- dissociation of adsorbed Al(CH3) into adsorbed Al and CH3 on the Ru(10-15) surface: harmonic transition-state theory on r²SCAN+rVV10//rev-vdW-DF2 (remark: the same calculation in rev-vdW-DF2 missed its lab check on barriers) log10(k_f/s⁻¹) at 200 °C 10.8, log10(k_f/s⁻¹) at 300 °C 10.9, log10(k_f/s⁻¹) at 400 °C 11.0, base-10 logarithm of the per-site reverse rate constant in s⁻¹ at 300 °C and unit coverages 8.1
- *SiClN(C(CH3)(NCH3))(CH3) dissociation to *SiN(C(CH3)(NCH3))(CH3) + *Cl on the Si termination of RhSi(011) (MnP-type cell with b < a < c): harmonic transition-state theory on optB88-vdW//rev-vdW-DF2 (remark: the same calculation in rev-vdW-DF2 missed its lab check on barriers; the saddle has no imaginary mode on a rigid slab) log10(k_f/s⁻¹) at 200 °C 9.2, log10(k_f/s⁻¹) at 300 °C 9.7, log10(k_f/s⁻¹) at 400 °C 10.1, base-10 logarithm of the per-site reverse rate constant in s⁻¹ at 300 °C and unit coverages 8.8
- reaction cyclo[C(CH2CH3)CH2CH2CHCH]* → EtCpH* + H* on Rh(211), EtCpH: 1-ethylcyclopentadiene: harmonic transition-state theory on rev-vdW-DF2 (remark: this method missed its lab check on barriers) log10(k_f/s⁻¹) at 200 °C 12.0, log10(k_f/s⁻¹) at 300 °C 12.1, log10(k_f/s⁻¹) at 400 °C 12.2, base-10 logarithm of the per-site reverse rate constant in s⁻¹ at 300 °C and unit coverages 7.0
- the reaction Ta(C2H5)F4* + H* → TaF4* + C2H6* on Al-terminated Al3Ta(110): harmonic transition-state theory on optB88-vdW//rev-vdW-DF2 (remark: the same calculation in rev-vdW-DF2 missed its lab check on barriers; a lower minimum lies just before the saddle) log10 of the forward rate constant in s⁻¹ at 200 °C, per site at unit coverages 7.7, log10 of the forward rate constant in s⁻¹ at 300 °C, per site at unit coverages 8.7, log10 of the forward rate constant in s⁻¹ at 400 °C, per site at unit coverages 9.4
- CH2CHCH* dissociation into C2H2* and CH2* on Cu(111): harmonic transition-state theory on optB88-vdW//rev-vdW-DF2 (remark: the same calculation in rev-vdW-DF2 missed its lab check on barriers) log10(k_f/s⁻¹) at 200 °C -2.4, log10(k_f/s⁻¹) at 300 °C 0.3, log10(k_f/s⁻¹) at 400 °C 2.2, base-10 logarithm of the per-site reverse rate constant in s⁻¹ at 300 °C and unit coverages 8.1
- surface reaction CH3OH(a) → CH3(a) + OH(a) on (Sc,Si)-terminated ScSi(010) in the c < a < b axis convention: harmonic transition-state theory on optB88-vdW//rev-vdW-DF2 (remark: the same calculation in rev-vdW-DF2 missed its lab check on barriers; the program warned about an electronic state) log10(k_f/s⁻¹) at 200 °C 5.4, log10(k_f/s⁻¹) at 300 °C 6.6, log10(k_f/s⁻¹) at 400 °C 7.6, base-10 logarithm of the per-site reverse rate constant in s⁻¹ at 300 °C and unit coverages -11.8
- AlCl2I(a) → AlCl2(a) + I(a) on Al3Sc(111)-Al/Sc: harmonic transition-state theory on optB88-vdW//rev-vdW-DF2 (remark: the same calculation in rev-vdW-DF2 missed its lab check on barriers) log10(k_f/s⁻¹) at 200 °C 11.6, log10(k_f/s⁻¹) at 300 °C 11.8, log10(k_f/s⁻¹) at 400 °C 11.9, base-10 logarithm of the per-site reverse rate constant in s⁻¹ at 300 °C and unit coverages 10.5, log10 of the reactive sticking coefficient at 300 °C 0.0
- surface reaction Al(CH3)3Cl* + Cu* → Al(CH3)2Cl* + Cu(CH3)* on the Al-terminated (001) surface of θ-CuAl2: harmonic transition-state theory on RPBE//rev-vdW-DF2 (remark: the surface itself rearranges; the saddle is only one stage's, and another may be higher; DFT didn't follow the whole path) log10 of the forward rate constant in s⁻¹ at 200 °C, per site at unit coverages 10.4, log10 of the forward rate constant in s⁻¹ at 300 °C, per site at unit coverages 10.9, log10 of the forward rate constant in s⁻¹ at 400 °C, per site at unit coverages 11.3
- splitting of cyclo[CH(SiCl2)CHCHCHCH]* into cyclopentadienyl* and SiCl2* on C54-type TiSi2(111) with Si termination: harmonic transition-state theory on RPBE//rev-vdW-DF2 log10(k_f/s⁻¹) at 200 °C 7.5, log10(k_f/s⁻¹) at 300 °C 8.4, log10(k_f/s⁻¹) at 400 °C 9.0
- reaction Mo(N(CH3)2)3* → Mo(N(CH3)2)2* + N(CH3)2* on Mo(111): harmonic transition-state theory on rev-vdW-DF2 (remark: this method missed its lab check on barriers) log10(k_f/s⁻¹) at 200 °C 12.1, log10(k_f/s⁻¹) at 300 °C 12.3, log10(k_f/s⁻¹) at 400 °C 12.3, base-10 logarithm of the per-site reverse rate constant in s⁻¹ at 300 °C and unit coverages 6.4
- reaction Ir(cyclo[CCHCHCHCH])* → Ir* + cyclo[CCHCHCHCH]* on Si-terminated IrSi(011) (axes b < a < c): harmonic transition-state theory on RPBE//rev-vdW-DF2 (remark: the saddle has no imaginary mode on a rigid slab) log10(k_f/s⁻¹) at 200 °C -4.6, log10(k_f/s⁻¹) at 300 °C -1.5, log10(k_f/s⁻¹) at 400 °C 0.6, base-10 logarithm of the per-site reverse rate constant in s⁻¹ at 300 °C and unit coverages 8.5
- adsorbed MoO2Cl2 + adsorbed Si → adsorbed MoO2Cl + adsorbed SiCl on Si-terminated Mo3Si(110): harmonic transition-state theory on r²SCAN+rVV10//rev-vdW-DF2 (remark: the same calculation in rev-vdW-DF2 missed its lab check on barriers; the barrier may be too low, as DFT didn't follow the whole path) log10 of the forward rate constant in s⁻¹ at 200 °C, per site at unit coverages 4.1, log10 of the forward rate constant in s⁻¹ at 300 °C, per site at unit coverages 5.6, log10 of the forward rate constant in s⁻¹ at 400 °C, per site at unit coverages 6.6, base-10 logarithm of the per-site reverse rate constant in s⁻¹ at 300 °C and unit coverages 4.2
- SiCl3OC(CH3)(CHC(CH3)(O))_ad → acac_ad + SiCl3_ad on CoSi2(111) (Si termination), acac: acetylacetonate: harmonic transition-state theory on optB88-vdW//rev-vdW-DF2 (remark: the same calculation in rev-vdW-DF2 missed its lab check on barriers; a lower, chelated state may have been missed; DFT didn't follow the whole path) log10(k_f/s⁻¹) at 200 °C -1.7, log10(k_f/s⁻¹) at 300 °C 0.8, log10(k_f/s⁻¹) at 400 °C 2.5
- reaction MoH2Cp2* → MoHCp2* + H* on Si-terminated tetragonal MoSi2(112) precovered with 15.7 Si per nm², in-plane cell area 1.65 nm²: harmonic transition-state theory on RPBE//rev-vdW-DF2 (remark: the surface itself rearranges; the layer rearranges into a lower form than its reference; an adsorbed state may be short-lived; the barrier may be far too high, as the path may not begin at the reactant's lowest pose; the search may have missed a lower arrangement of the layer; the layer is metastable; may be too fast, as any rise to the separated fragments isn't counted) log10(k_f/s⁻¹) at 200 °C -1.2, log10(k_f/s⁻¹) at 300 °C 1.3, log10(k_f/s⁻¹) at 400 °C 3.0
- hydrogen transfer from adsorbed SiH2OCH(CH2N(CH3)2)(CH3) to the Ni/Si-terminated NiSi(111) surface leaving adsorbed SiHOCH(CH2N(CH3)2)(CH3): harmonic transition-state theory on rev-vdW-DF2 (remark: this method missed its lab check on barriers; the barrier may be too low, as DFT didn't follow the whole path) log10(k_f/s⁻¹) at 200 °C 10.5, log10(k_f/s⁻¹) at 300 °C 11.0, log10(k_f/s⁻¹) at 400 °C 11.3
- elementary step HCl_ad → Cl_ad + H_ad on the Ir(111) surface in the presence of 5.8 coadsorbed CO per nm², in-plane cell area 1.03 nm²: harmonic transition-state theory on r²SCAN+rVV10//rev-vdW-DF2 (remark: the same calculation in rev-vdW-DF2 missed its lab check on clean surfaces' barriers) log10(k_f/s⁻¹) at 200 °C 11.6, log10(k_f/s⁻¹) at 300 °C 11.5, log10(k_f/s⁻¹) at 400 °C 11.5, base-10 logarithm of the per-site reverse rate constant in s⁻¹ at 300 °C and unit coverages 3.4
- reaction WOCl4* + SiCl3* → WOCl3* + SiCl4* on the Si-terminated tetragonal WSi2(112) surface: harmonic transition-state theory on optB88-vdW//rev-vdW-DF2 (remark: the same calculation in rev-vdW-DF2 missed its lab check on barriers; a lower path, on which other bonds change too, may exist; the barrier may be far too high, as the path may not begin at the reactant's lowest pose; further bonds break past the saddle) log10 of the forward rate constant in s⁻¹ at 200 °C, per site at unit coverages -14.1, log10 of the forward rate constant in s⁻¹ at 300 °C, per site at unit coverages -9.4, log10 of the forward rate constant in s⁻¹ at 400 °C, per site at unit coverages -6.1
- the reaction CH2NCCH* → CHCNCH* + H* on Al/Co-terminated CoAl(110): harmonic transition-state theory on optB88-vdW//rev-vdW-DF2 (remark: the same calculation in rev-vdW-DF2 missed its lab check on barriers) log10(k_f/s⁻¹) at 200 °C 10.1, log10(k_f/s⁻¹) at 300 °C 10.7, log10(k_f/s⁻¹) at 400 °C 11.2, base-10 logarithm of the per-site reverse rate constant in s⁻¹ at 300 °C and unit coverages 5.1, log10 of the reactive sticking coefficient at 300 °C 0.0
- decomposition of adsorbed CNC to adsorbed CN and adsorbed atomic carbon on the Ni(111) surface: harmonic transition-state theory on RPBE//rev-vdW-DF2 log10(k_f/s⁻¹) at 200 °C 7.2, log10(k_f/s⁻¹) at 300 °C 8.3, log10(k_f/s⁻¹) at 400 °C 9.1, base-10 logarithm of the per-site reverse rate constant in s⁻¹ at 300 °C and unit coverages 5.3
- elementary step C2H4* → 2CH2* on the W(110) surface: harmonic transition-state theory on optB88-vdW//rev-vdW-DF2 (remark: the same calculation in rev-vdW-DF2 missed its lab check on barriers) log10(k_f/s⁻¹) at 200 °C 5.2, log10(k_f/s⁻¹) at 300 °C 6.6, log10(k_f/s⁻¹) at 400 °C 7.7, base-10 logarithm of the per-site reverse rate constant in s⁻¹ at 300 °C and unit coverages 1.9, log10 of the reactive sticking coefficient at 300 °C 0.0
- elementary step H2_ads → 2 H_ads at the Al-terminated Al3Ti(110) surface: harmonic transition-state theory on rev-vdW-DF2 (remark: this method missed its lab check on barriers; DFT didn't follow the whole path) log10(k_f/s⁻¹) at 200 °C 5.3, log10(k_f/s⁻¹) at 300 °C 6.2, log10(k_f/s⁻¹) at 400 °C 6.7, base-10 logarithm of the per-site reverse rate constant in s⁻¹ at 300 °C and unit coverages 7.6, log10 of the reactive sticking coefficient at 300 °C -5.0
- the reaction Mo((CH3)3CNH)N* → Mo((CH3)3CN)N* + H* on Mo/N-terminated β-Mo2N(001): harmonic transition-state theory on r²SCAN+rVV10//rev-vdW-DF2 (remark: the same calculation in rev-vdW-DF2 missed its lab check on barriers) log10(k_f/s⁻¹) at 200 °C 2.9, log10(k_f/s⁻¹) at 300 °C 4.7, log10(k_f/s⁻¹) at 400 °C 5.9
- reaction Al(acac)* → Al* + acac* on Al-terminated RuAl(100), acac: acetylacetonate: harmonic transition-state theory on RPBE//rev-vdW-DF2 log10(k_f/s⁻¹) at 200 °C 5.4, log10(k_f/s⁻¹) at 300 °C 7.0, log10(k_f/s⁻¹) at 400 °C 8.1, base-10 logarithm of the per-site reverse rate constant in s⁻¹ at 300 °C and unit coverages 12.1
- hydrogen abstraction from NH3* by acac*, yielding NH2* and Hacac*, on Pt(111), Hacac: acetylacetone (enol), acac: acetylacetonate: harmonic transition-state theory on optB88-vdW//rev-vdW-DF2 (remark: the same calculation in rev-vdW-DF2 missed its lab check on barriers; the barrier may be too low, as DFT didn't follow the whole path) log10 of the forward rate constant in s⁻¹ at 200 °C, per site at unit coverages 2.9, log10 of the forward rate constant in s⁻¹ at 300 °C, per site at unit coverages 4.5, log10 of the forward rate constant in s⁻¹ at 400 °C, per site at unit coverages 5.7, base-10 logarithm of the per-site reverse rate constant in s⁻¹ at 300 °C and unit coverages 8.7